How well do first-principles methods describe CrTh2N3 (Immm)?

Density: calculated: r2SCAN 10.55 g/cm³; r2SCAN+rVV10 10.63 g/cm³; PBEsol 10.95 g/cm³ | expt.: 10.623 g/cm³ (U2CrN3 type, X-ray density)